{"formula": "ordered GaTe0.25Se0.5S0.25", "sg": "#156", "case": "neutral antisite gallium on the tellurium sublattice (GaTe), 32 atoms per supercell, pure elements as reference", "xc": "DFT-LDA", "remark": "doubtful: it includes the strain energy of another functional's geometry", "formation enthalpy [eV]": 2.24}
{"formula": "NaCu2", "sg": "#227", "case": "neutral sodium vacancy (VNa), Cu-rich limit, 48-atom supercell", "xc": "DFT-LDA", "remark": "doubtful: it includes the strain energy of another functional's geometry", "formation enthalpy [eV]": 2.20}
{"formula": "Chevrel-phase BaMo6S8", "case": "neutral sulfur vacancy (VS) (4-fold site), 30 atoms per supercell, pure elements as reference", "xc": "BLYP", "remark": "doubtful: it includes the strain energy of another functional's geometry", "formation enthalpy [eV]": 2.87}
{"formula": "W4SeTe7", "sg": "Cm", "case": "neutral O interstitial, 24-atom cell, from the pure elements", "xc": "r2SCAN+rVV10", "formation enthalpy [eV]": -1.09}
{"formula": "AlGaO3", "sg": "#161", "case": "neutral gallium vacancy (VGa), 40 atoms per supercell, pure elements as reference", "xc": "DFT (PBE)", "formation enthalpy [eV]": 8.44}
{"formula": "Y3LuO6", "sg": "#146", "case": "neutral fluorine interstitial defect (F_i), 30 atoms per supercell, pure elements as reference", "xc": "revPBE", "remark": "doubtful: it includes the strain energy of another functional's geometry", "formation enthalpy [eV]": -0.70}
{"formula": "Co3Ni3P4", "sg": "Pmm2", "case": "neutral Ni vacancy (11-fold site), 30-atom cell, from the pure elements", "xc": "MACE-MPA-0 (machine-learned potential)", "formation enthalpy [eV]": 0.84}
{"formula": "RuCuAl", "sg": "Fmmm", "case": "neutral Ru-on-Al antisite, 24-atom cell, from the pure elements", "xc": "DFT (PBE)", "formation enthalpy [eV]": 1.02}